Simulation summary

formula & space group & system & expt. & theory & remark & result \\
\hline
pyrargyrite Ag3SbS3 & R3c & - & optical gap = 1.93 eV (pyrargyrite, single crystal, 300 K, synthetic crystal, absorption edge) & PBEsol & - & theoretical E$_{gap}$ 0.41 eV \\
monoclinic HgZn$_4$S$_3$Se$_2$ & Cm & biaxial ε$_∥$ = -1%, (0001) plane & - & PBEsol & doubtful: the gap is so narrow that the bands may be crossed or inverted & theoretical lowest direct bandgap 0.144 eV \\
InSbTe3 & - & sheet, +2% biaxial strain in its plane & - & SevenNet-l3i5 (machine-learned potential) & - & energy relative to the unstrained structure 4.414 meV per atom; average in-plane stress (tensile positive) 1.071 N/m \\
rock-salt ZrN & Fm-3m & - & - & LDA & doubtful & Fermi-surface average of v$_F$ 10.59 10⁵ m/s \\
orthorhombic ZrTa$_2$VN$_4$ & Cmmm & P = 3 GPa & - & PBE & - & cell volume per atom 10.5 Å³/atom \\
hexagonal MoSeTe & P$\bar{6}$m2 & biaxial ε$_∥$ = +2.4%, (0001) plane & - & GLLB-SC & - & theoretical lowest direct bandgap 0.431 eV \\
monoclinic Ti$_2$WNiSi$_4$ & Pm & - & - & PBEsol & - & shortest W nearest-neighbour distance 2.568 Å; maximum first-shell W–neighbour separation r$_{max}$ 3.208 Å \\
hexagonal thorium monosilicide & P6$_3$/mmc & +3% [0001] uniaxial strain, lateral dimensions fixed & - & PET-OMat-S (machine-learned potential) & - & energy relative to the unstrained structure 16.60 meV per atom; uniaxial stress (+ tensile, − compressive) 5.085 GPa \\